Computed values

Compound, System, Theory, Remark, Result
2-atom platinum cluster on the (110) surface of molybdenum, most stable isomer lying flat on the surface, r²SCAN+rVV10, -, shortest Pt-Pt distance within the cluster 2.82 Å; shortest distance to a surface Mo atom 2.50 Å; net Bader charge on the cluster -1.53 e; net Hirshfeld spin moment on the cluster 0.0 μB; adhesion energy against the free cluster frozen in this shape (positive if bound) 11.13 eV
4-atom platinum cluster on the (0001) surface of cobalt, most stable isomer lying flat on the surface, RPBE, -, shortest Pt-Pt distance within the cluster 2.61 Å; shortest distance to a surface Co atom 2.41 Å; net Bader charge on the cluster -1.48 e; net Hirshfeld spin moment on the cluster 1.9 μB; adhesion energy against the free cluster frozen in this shape (positive if bound) 10.39 eV
"cluster of 6 Pt atoms on pristine, unpassivated wurtzite ZnO(10-10)", most stable isomer lying flat on the surface, r²SCAN+rVV10, -, shortest Pt-Pt distance within the cluster 2.48 Å; shortest distance to a surface O atom 1.92 Å; net Bader charge on the cluster -0.22 e; net Hirshfeld spin moment on the cluster 0.0 μB; adhesion energy against the free cluster frozen in this shape (positive if bound) 8.18 eV
Pt_4 on clean distorted-cubic TaN(100), most stable three-dimensional or standing geometry, DFT-PBEsol, "a soft, vacancy-free slab, unlike the real crystal", shortest Pt-Pt distance within the cluster 2.52 Å; shortest distance to a surface N atom 2.01 Å; net Bader charge on the cluster -1.28 e; net Hirshfeld spin moment on the cluster 0.0 μB; adhesion energy against the free cluster frozen in this shape (positive if bound) 10.76 eV
2-atom Pt cluster on the bare TiN(100) surface, most stable isomer lying flat on the surface, r²SCAN+rVV10, -, shortest Pt-Pt distance within the cluster 2.54 Å; shortest distance to a surface Ti atom 2.57 Å; net Bader charge on the cluster -1.23 e; net Hirshfeld spin moment on the cluster 0.6 μB; adhesion energy against the free cluster frozen in this shape (positive if bound) 6.02 eV